{"compound": "K5Mo3O11(OH)", "space_group": "P-1", "method": "DFT-r2SCAN", "cell volume per atom [Å³ per atom]": 16.9}
{"compound": "NiB36N36", "space_group": "P3m1", "method": "r2SCAN+rVV10", "cell volume per atom [Å³ per atom]": 9.0}
{"compound": "Fe-Co-Ga compound Fe3Co4Ga", "space_group": "P4/mmm", "method": "DFT-r2SCAN", "cell volume per atom [Å³ per atom]": 11.5}
{"compound": "Mg13Cd7Zn14SnSe35", "space_group": "P1", "method": "HSEsol", "cell volume per atom [Å³ per atom]": 25.0}